Computed values

formula & space group & system & method & remark & result & lab value \\
\hline
Ta2NbO6 & P-3m1 & +2.4% biaxial strain in the (0001) plane & DFT-PBE & - & lattice parameter along the a axis 3.714 Å; cell length c 7.945 Å; density 9.638 g cm⁻³; average nearest-neighbour interatomic distance 2.094 Å; shortest Ta–neighbor distance in the first coordination shell 2.018 Å; distance from tantalum to the furthest atom in its first coordination sphere 2.250 Å & - \\
Sn3HfS2Se6 & P3m1 & -0.8% biaxial strain in the (0001) plane & PBE+D3(BJ) & - & V/N 24.4 Å³ per atom & - \\
AlSb & F-43m & - & DFT-HSE06 & - & calculated Eg^dir 2.247 eV & smallest direct gap 2.3 eV (zincblende, 0 K, at zone centre) \\
Pb3C2Ge & P21 & - & PET-MAD-S 1.6 (machine-learned potential) & - & GH 33.57 GPa; Young's modulus (Voigt–Reuss–Hill average) 85.72 GPa; ν (Hill average) 0.277; polycrystalline P-wave velocity 3.526 km s⁻¹; polycrystalline transverse sound velocity 1.959 km s⁻¹; ΘD (elastic) 229.3 K & - \\
Gd2SeP & R-3m & - & DFT-r2SCAN & - & mean magnitude of the group velocity on the Fermi surface 6.288 10⁵ m/s; largest on-site spin moment 6.810 μB & - \\
NbTiGe4 & F222 & - & DFT-PBE & - & density of states N(E) averaged over approximately EF ± 0.2 eV 0.358 states/eV per atom & - \\
BiInCu6 & Pmm2 & +1.5% biaxial strain in the (001) plane & DFT (LDA) & - & density of states N(E) averaged over approximately EF ± 0.2 eV 0.271 states/eV per atom; strain-induced change in total energy 3.168 meV per atom; mean in-plane stress σ∥ (positive = tensile) 2.314 GPa & - \\
gamma′-Fe4C & - & - & MACE-MPA-0 (machine-learned potential) & without LO-TO splitting & ω_max(Γ) 641 cm^-1 & - \\
FeSe & - & isolated sheet, +2% uniaxial strain along a shortest lattice vector & MACE-MPA-0 (machine-learned potential) & - & strain-induced change in total energy 1.028 meV per atom; in-plane uniaxial stress (+ tensile, − compressive) 0.520 N/m & - \\
Ga5AlP6 & P3m1 & - & r2SCAN+rVV10 & - & directional harmonic mean hole mass ⟨1/mh*⟩⁻¹ 0.303 mₑ & - \\
Ni & Fd-3m & - & DFT-PBE & - & density of states N(E) averaged over approximately EF ± 0.2 eV 2.083 states/eV per atom; spin polarisation of the electronic states near the Fermi level -66.84 %; GH 77.37 GPa; Young's modulus (Voigt–Reuss–Hill average) 201.6 GPa; single-crystal elastic constant C11 255.3 GPa; single-crystal elastic constant C12 127.6 GPa & Ni (Fm-3m): shear modulus 76 GPa (typical value); Ni (fcc, Fm-3m): Young's modulus 210 GPa \\
CuAsN2 & I-42d & - & PET-MAD-S 1.6 (machine-learned potential) & without LO-TO splitting & ω_max(Γ) 746 cm^-1 & - \\